r2SCAN predicts that YPdTl in P-62m has a ΔE_f of -0.73 eV atom⁻¹.
r2SCAN predicts that barium gallium nitride (BaGaN) in P4/nmm, No. 129 has a ΔE_f of -0.58 eV atom⁻¹.
r2SCAN+U gives BaCu8Mg2V6O26 in Pm, No. 6 a ΔE_f of -1.94 eV atom⁻¹.
r2SCANh gives In3AsS2 in Pmma, No. 51 a ΔE_f of -0.58 eV atom⁻¹.
r2SCAN+rVV10 gives ordered Hg0.25Cd0.75Te in P-4m2, No. 115 a ΔE_f of -0.42 eV atom⁻¹.
r2SCAN+rVV10 gives MgZn2Se2S in Cmc21, No. 36 a ΔE_f of -1.08 eV atom⁻¹.
r2SCAN gives ordered CdTe0.25Se0.75 in I-42m, No. 121 a ΔE_f of -0.71 eV atom⁻¹.
r2SCAN predicts that sodium barium tantalum oxide (NaBa3TaO6) in R-3c, No. 167 has a ΔE_f of -3.00 eV atom⁻¹.
r2SCAN gives bismuth titanium oxide (Bi2TiO5) in Cmc21, No. 36 a ΔE_f of -2.07 eV atom⁻¹.
r2SCAN+rVV10 gives CuIn31Te16S32 in Cm a ΔE_f of -0.59 eV atom⁻¹.
HSE06 gives Li2BaSiTe4 in I-42m, No. 121 a ΔE_f of -1.04 eV atom⁻¹.
r2SCAN+rVV10 gives Sr2AgZn7 intermetallic in P-4m2, No. 115 a ΔE_f of -0.21 eV atom⁻¹.
r2SCAN0 predicts that hafnium tungsten oxide (Hf7WO16) in Fm-3m, No. 225 has a ΔE_f of -3.56 eV atom⁻¹.
r2SCAN predicts that scandium titanium tantalum carbide (ScTi7Ta8C16) in P-1, No. 2 has a ΔE_f of -0.89 eV atom⁻¹.
r2SCAN predicts that Lu2Co3Al in R-3m has a ΔE_f of -0.30 eV atom⁻¹.
r2SCAN+rVV10 predicts that LiGaS2 in I-42d has a ΔE_f of -1.19 eV atom⁻¹.